compound	space group	system	theory	result
monoclinic S5Sc4Se	C2/m	point defect H_i	HSE06	(+/0) donor level above the valence band 0.97 eV; (+/0) donor level below the conduction band 0.02 eV
trigonal Al4CO3Ti8	P-3m1	(0001) slab, terminated by a half layer of O, with Ti, Al, Ti, O, Ti, Al and Ti beneath	r2SCAN	scalar surface stress ½ Tr f (positive if tensile) -1.3 N/m